crystal & symmetry & case & experimental value & method & remark & result \\
\hline
Ga7P5As2 & R3m & +1.5% biaxial strain in the (10-10) plane & - & LAK & - & theoretical bandgap 1.58 eV \\
Bi$_2$ZnTe$_4$ & - & 2D form, isotropic in-plane strain of +3.6% & - & PET-OMat-S (machine-learned potential) & - & strain-induced change in total energy 17.48 meV atom⁻¹; mean in-plane 2D stress (positive = tensile) 3.098 N/m \\
Ge2SiC & P-6m2 & at 6 GPa & - & rev-vdW-DF2 & - & crystallographic density D$_x$ 5.047 g cm⁻³; mean NN distance 2.259 Å; shortest Si–neighbor distance in the first coordination shell 2.300 Å; largest Si–ligand distance in the first coordination shell 2.300 Å; relative volume change -31.02 % \\
WCaBa$_2$Se$_6$ & I4/m & - & - & PBEsol & - & average volume per atom 27.4 A^3/atom \\
Pb$_3$SnCs$_4$Br$_{12}$ & Im$\bar{3}$m & - & - & r2SCAN & - & electron effective mass m* 0.21 mₑ \\
B3 TiC & - & - & TiC (Fm-3m): longitudinal speed of sound 10.09 km/s (ceramic, 96% dense, pulse-echo ultrasonic), transverse speed of sound 6.1 km/s (ceramic, 96% dense, pulse-echo ultrasonic), Debye temperature 940 K (from elastic constants) & GFN1-xTB (tight binding) & - & v$_L$ (polycrystal) 7.583 km/s; polycrystalline shear wave velocity 3.160 km/s; Debye characteristic temperature from elastic data 465.3 K \\
TiPbO$_3$ & Amm2 & under biaxial strain of -2% in the (100) plane & - & PBEsol & - & theoretical bandgap 2.03 eV \\
ordered PtSi$_{0.5}$Ge$_{0.5}$ & Pmc2$_1$ & ε_[100] = +0.75%, uniaxial & - & PET-OMAD-S (machine-learned potential) & - & average volume per atom 15.5 A^3/atom \\
ordered Mg$_{0.5}$Zn$_{0.5}$O & Pmmn & under biaxial strain of +2% in the (010) plane & - & PBEsol & - & largest Zn–ligand distance in the first coordination shell 2.194 Å; ε$_⊥$ (normal to the (010) plane) -1.702 % \\
B2 AlCo & - & - & - & LDA & without LO-TO splitting & top zone-centre optical mode 346 cm-1 \\
beta-tridymite SiO$_2$ & P6$_3$/mmc & - & - & PBEsol & doubtful & hole eff. mass (directional harmonic avg.) 1.462 mₑ \\
ordered Ge$_{0.5}$Si$_{2.5}$N$_4$ & I$\bar{4}$ & +2% equibiaxial strain in (110), other strain components zero & - & GFN1-xTB (tight binding) & - & theoretical bandgap 3.12 eV \\